Computed values

crystal & theory & remark & result \\
\hline
TiAl (101) deposited on ThO$_2$ (111) (fluorite type) & r²SCAN+rVV10 with HSE06 band edges & - & Schottky barrier Φ$_n$ 1.69 eV \\
Im-3m Ta(110) on Pm-3m LaAlO3(110) & r²SCAN+rVV10 with HSE06 band edges & this method failed a lab check: a barrier's change between two metals on one substrate & Schottky barrier Φ$_n$ 0.459 eV; Schottky barrier Φ$_p$ 4.41 eV \\
P6/mmm YSi2(10-11) on Fm-3m SnF3(111) & r²SCAN+rVV10 with HSE06 band edges & this method failed a lab check: a barrier's change between two metals on one substrate & Schottky barrier Φ$_n$ 0.906 eV; Schottky barrier Φ$_p$ 3.07 eV \\
NbSi$_2$/SiGe (110) Schottky contact & r²SCAN with HSE06 band edges & - & Schottky barrier Φ$_n$ 0.606 eV; Schottky barrier Φ$_p$ 0.429 eV \\
zircon TbVO$_4$ (100) with a cubic V$_3$Sb (111) overlayer & r²SCAN+rVV10 with HSE06 band edges & this method failed a lab check: a barrier's change between two metals on one substrate; 4f levels left out & Schottky barrier Φ$_n$ 0.415 eV; Schottky barrier Φ$_p$ 4.04 eV \\
tetragonal LaCuOS (001) with an α-Tl (10$\bar{1}$0) overlayer & r²SCAN+rVV10 with HSE06 band edges & this method failed a lab check: a barrier's change between two metals on one substrate & Schottky barrier Φ$_n$ 1.86 eV; Schottky barrier Φ$_p$ 1.00 eV \\
ScGe/SiGe (110) Schottky contact & r²SCAN with HSE06 band edges & - & Schottky barrier Φ$_n$ 0.648 eV; Schottky barrier Φ$_p$ 0.386 eV \\
monolayer BiOI in contact with Td-WTe$_2$ & r²SCAN+rVV10 with HSE06 band edges & this method failed a lab check: a barrier's change between two contacts, against spectra & Schottky barrier Φ$_n$ -0.0273 eV; Schottky barrier Φ$_p$ 2.08 eV \\
P6/mmm TaB2(0001) on Pna21 ZnSiN2(010) & r²SCAN+rVV10 with HSE06 band edges & this method failed a lab check: a barrier's change between two metals on one substrate & Schottky barrier Φ$_n$ 1.68 eV; Schottky barrier Φ$_p$ 3.20 eV \\
cubic ZnS (110) with a hexagonal La (0001) overlayer & r²SCAN+rVV10 with HSE06 band edges & this method failed a lab check: a barrier's change between two metals on one substrate & Schottky barrier Φ$_n$ 1.17 eV; Schottky barrier Φ$_p$ 2.23 eV \\
NbGe$_2$/Ge (111) Schottky contact & r²SCAN with HSE06 band edges & - & Schottky barrier Φ$_n$ 0.632 eV; Schottky barrier Φ$_p$ 0.0211 eV \\
tetragonal ZnGa$_2$S$_4$ (100) with a cubic TbHg (100) overlayer & r²SCAN+rVV10 with HSE06 band edges & this method failed a lab check: a barrier's change between two metals on one substrate; 4f levels left out & Schottky barrier Φ$_n$ 1.07 eV; Schottky barrier Φ$_p$ 2.50 eV \\
P-6m2 WC(10-10) on F-43m GaSb(100) & r²SCAN+rVV10 with HSE06 band edges & this method failed a lab check: a barrier's change between two metals on one substrate & Schottky barrier Φ$_n$ 0.584 eV; Schottky barrier Φ$_p$ 0.0299 eV \\
Zn(0001) on SrHfO3(001) (orthorhombic perovskite structure) & r²SCAN+rVV10 with HSE06 band edges & - & Schottky barrier Φ$_n$ 1.94 eV \\
orthorhombic SrCO$_3$ (101) with a cubic YZn (110) overlayer & r²SCAN+rVV10 with HSE06 band edges & this method failed a lab check: a barrier's change between two metals on one substrate & Schottky barrier Φ$_n$ 1.39 eV; Schottky barrier Φ$_p$ 5.01 eV \\
TaN/InAs (110) Schottky contact & r²SCAN with HSE06 band edges & this method failed a lab check: a barrier's change between two contacts on one III–V crystal; this method failed a lab check: a barrier's change between two nitrides or other such compounds on Si or Ge & Schottky barrier Φ$_n$ -0.382 eV; Schottky barrier Φ$_p$ 0.631 eV \\
Fm-3m Pt(111) on R-3m RbLaO2(0001) & r²SCAN+rVV10 with HSE06 band edges & this method failed a lab check: a barrier's change between two metals on one substrate & Schottky barrier Φ$_n$ 4.06 eV; Schottky barrier Φ$_p$ 0.687 eV \\
B1 HoN (100) with a Cu3Au-type HfIr$_3$ (100) overlayer & r²SCAN+rVV10 with HSE06 band edges & this method failed a lab check: a barrier's change between two metals on one substrate; 4f levels left out & Schottky barrier Φ$_n$ 0.311 eV; Schottky barrier Φ$_p$ 0.519 eV \\
Cu (001) deposited on Sr-terminated SrSnO$_3$ (010) (orthorhombic perovskite type) & r²SCAN+rVV10 with HSE06 band edges & - & Schottky barrier Φ$_n$ 0.575 eV \\
P4/mmm BaNb7O9(001) on F-43m ZnS(110) & r²SCAN+rVV10 with HSE06 band edges & this method failed a lab check: a barrier's change between two metals on one substrate & Schottky barrier Φ$_n$ 0.861 eV; Schottky barrier Φ$_p$ 2.54 eV \\
Hf$_3$Ge$_2$/Ge (110) Schottky contact & r²SCAN with HSE06 band edges & - & Schottky barrier Φ$_n$ 0.399 eV; Schottky barrier Φ$_p$ 0.254 eV \\
trigonal Sm$_2$O$_2$S (01$\bar{1}$1) with an orthorhombic NiSi (111) overlayer & r²SCAN+rVV10 with HSE06 band edges & this method failed a lab check: a barrier's change between two metals on one substrate; 4f levels left out & Schottky barrier Φ$_n$ 1.53 eV; Schottky barrier Φ$_p$ 2.40 eV \\
Ga/InAs (110) Schottky contact & r²SCAN with HSE06 band edges & this method failed a lab check: a barrier's change between two contacts on one III–V crystal; this method failed a lab check: a barrier's change between two nitrides or other such compounds on Si or Ge & Schottky barrier Φ$_n$ -0.280 eV; Schottky barrier Φ$_p$ 0.529 eV \\
bixbyite Gd$_2$O$_3$ (110) with a hexagonal MgB$_2$ (10$\bar{1}$1) overlayer & r²SCAN+rVV10 with HSE06 band edges & this method failed a lab check: a barrier's change between two metals on one substrate; 4f levels left out & Schottky barrier Φ$_n$ 1.11 eV; Schottky barrier Φ$_p$ 4.28 eV \\